## As₂SeS₂O₂ [C2/c]
r²SCAN+D3(BJ) results
mean distance between the As site and its first-shell neighbors: 2.359 Å

## ordered In₀.₅Ga₀.₅BAs₂ [P1]
DFT (r2SCAN) results
remark: doubtful: the result may have an error that comes from the set-up or the analysis
mean distance between the As site and its first-shell neighbors: 2.272 Å